r²SCAN+rVV10 gives polar orthorhombic (Pca21) ZrO2 with Ca on 3.12% of the cation sites and compensating vacancies on 1.56% of the O sites (clamped to the polar phase's (001) plane at -2% biaxial strain, in its own lowest orientation, one quasi-random Zr31CaO63 cell) a mean qB(Ca) of 1.58 e, a mean qB(Zr) of 2.68 e and a mean qB(O) of -1.35 e.
r²SCAN+rVV10 predicts that the antipolar Pbca phase of HfO2 with Ca substituted on 3.12% of the cation sites and 1.56% of the O sites vacant for charge compensation (polar-phase (111) in-plane lattice, ε∥ = 0%, this phase in its lowest-energy epitaxial orientation, single quasirandom Hf31CaO63 supercell) has a mean qB(Ca) of 1.58 e, a mean qB(Hf) of 2.73 e and a mean qB(O) of -1.37 e.
r²SCAN+rVV10 gives vacancy-compensated Ca-doped Pca2₁ Hf0.5Zr0.5O2, Ca on 3.12% of cation sites and vacancies on 1.56% of O sites ((111) film, equibiaxial strain -1%, one SQS realization, cell contents Zr16Hf15CaO63) a mean qB(Ca) of 1.58 e, a mean qB(Hf) of 2.73 e, a mean qB(Zr) of 2.69 e and a mean qB(O) of -1.36 e.